First-principles data

Q: What does GGA-PBE give for a 2D sheet of ZrS₂?
A: The mean in-plane Young's modulus of the sheet is 72.62 N/m.

Q: What does PET-MAD-S 1.6 (machine-learned potential) give for a sheet of GeIn2Te4?
A: The mean in-plane Young's modulus of the sheet is 49.80 N/m.

Q: What does LDA give for a 2D sheet of GeSb₂STe₃?
A: The mean in-plane Young's modulus of the sheet is 89.49 N/m.

Q: What does PET-OMAD-S (machine-learned potential) give for a 2D sheet of Ga₂SeS?
A: The mean in-plane Young's modulus of the sheet is 70.37 N/m.

Task: estimate the PET-OMat-S (machine-learned potential) result for a sheet of PbGeAs2.
Answer: mean in-plane Young's modulus of the sheet 55.27 N/m

Q: What does PET-OMat-S (machine-learned potential) give for a sheet of ZnS?
A: The mean in-plane Young's modulus of the sheet is 43.75 N/m.

Task: estimate the GGA-PBE result for a 2D sheet of WS₂.
Answer: mean in-plane Young's modulus of the sheet 138.7 N/m

Q: What does GGA-PBEsol give for a 2D sheet of Sb₂Se₃?
A: The mean in-plane Young's modulus of the sheet is 68.14 N/m.

Q: What does SevenNet-0 (machine-learned potential) give for a 2D sheet of Sb₂S₃?
A: The mean in-plane Young's modulus of the sheet is 33.54 N/m.

Q: What does GGA-PBEsol give for a sheet of CdI2?
A: The mean in-plane Young's modulus of the sheet is 24.67 N/m.

Q: What does MACE-MPA-0 (machine-learned potential) give for a 2D sheet of ScSnSbS₄?
A: The mean in-plane Young's modulus of the sheet is 68.45 N/m.

Task: estimate the GGA-PBEsol result for a 2D sheet of WSeTe.
Answer: mean in-plane Young's modulus of the sheet 110.7 N/m

Task: estimate the PET-OMAD-S (machine-learned potential) result for a 2D sheet of WSeS.
Answer: mean in-plane Young's modulus of the sheet 127.0 N/m

Q: What does PW91 give for a 2D sheet of MoSSe?
A: The mean in-plane Young's modulus of the sheet is 87.38 N/m.

Task: estimate the PET-OMAD-S+D3(BJ) (machine-learned potential) result for a 2D sheet of SnS₂.
Answer: mean in-plane Young's modulus of the sheet 66.82 N/m

Task: estimate the LDA result for a 2D sheet of InGaSe₂.
Answer: mean in-plane Young's modulus of the sheet 62.66 N/m

Task: estimate the GGA-PBE result for a sheet of ScSbSeTe2.
Answer: mean in-plane Young's modulus of the sheet 59.98 N/m

Task: estimate the PET-OMat-S (machine-learned potential) result for a 2D sheet of NbSTe.
Answer: mean in-plane Young's modulus of the sheet 46.74 N/m

Task: estimate the GGA-PBE result for a 2D sheet of Si.
Answer: mean in-plane Young's modulus of the sheet 69.81 N/m

Task: estimate the PET-OMat-S (machine-learned potential) result for a sheet of InGaS3.
Answer: mean in-plane Young's modulus of the sheet 83.15 N/m

Q: What does GGA-PBEsol give for a 2D sheet of InGaTe₂?
A: The mean in-plane Young's modulus of the sheet is 49.82 N/m.

Task: estimate the PET-MAD-S 1.6 (machine-learned potential) result for a sheet of WSe2.
Answer: mean in-plane Young's modulus of the sheet 108.3 N/m

Q: What does GGA-PBE give for a sheet of PtSe2?
A: The mean in-plane Young's modulus of the sheet is 66.76 N/m.

Task: estimate the GGA-PBEsol result for a 2D sheet of GeSb₂SeTe₃.
Answer: mean in-plane Young's modulus of the sheet 86.07 N/m